Calculated properties

Formula	Space group	System	Theory	Mean isomer shift against Ru metal [mm/s]
Y3ThRu4	R-3m	99Ru Mössbauer spectrum	r²SCAN	-0.21
Al₆CuRu₅	#71	Ru-99 Moessbauer spectrometry	r²SCAN	-0.43
NiRu₆V₅	#71	Ru-99 Moessbauer spectrometry	r²SCAN	0.04
Hf5NbRu6	Immm	99Ru Mössbauer spectrum	r²SCAN	-0.08
FeRu₃Si₂	#123	Ru-99 Moessbauer spectrometry	r²SCAN	-0.37
PtRh₃Ru₂	#63	Ru-99 Moessbauer spectrometry	r²SCAN	-0.05
Hf₅NiRu₄	#123	Ru-99 Moessbauer spectrometry	r²SCAN	-0.08
Ru5Rh3	Pmm2	99Ru Mössbauer spectrum	r²SCAN	0.01
AuRu₄Sc₅	#123	Ru-99 Moessbauer spectrometry	r²SCAN	-0.12
SrCa3Ru4O12	Pm	99Ru Mössbauer spectrum	r²SCAN	-0.32
AuRu₃Sc₄	#123	Ru-99 Moessbauer spectrometry	r²SCAN	-0.13
Al₅CoRu₄	#123	Ru-99 Moessbauer spectrometry	r²SCAN	-0.37
Zr6Ru7Ga16	Fm-3m	99Ru Mössbauer spectrum	r²SCAN	-0.38
Ru5PtAl6	Immm	99Ru Mössbauer spectrum	r²SCAN	-0.43
Nb₆PtRu₅	#12	Ru-99 Moessbauer spectrometry	r²SCAN	0.02
Sr2CoRu3Si4	P-4m2	99Ru Mössbauer spectrum	r²SCAN	-0.28
MgZr2Ru5B2	P4/mbm	99Ru Mössbauer spectrum	r²SCAN	-0.21
IrRu₂Sc₃	#164	Ru-99 Moessbauer spectrometry	r²SCAN	-0.16
NbRuSi	#46	Ru-99 Moessbauer spectrometry	r²SCAN	-0.21
P₄Ru	#15	Ru-99 Moessbauer spectrometry	r²SCAN	-0.27
CuGa₆Ru₅	#71	Ru-99 Moessbauer spectrometry	r²SCAN	-0.62
CuRu₄Ti₅	#123	Ru-99 Moessbauer spectrometry	r²SCAN	0.05
RhRu₅V₆	#12	Ru-99 Moessbauer spectrometry	r²SCAN	0.10
MgRu₄Y₅	#123	Ru-99 Moessbauer spectrometry	r²SCAN	-0.16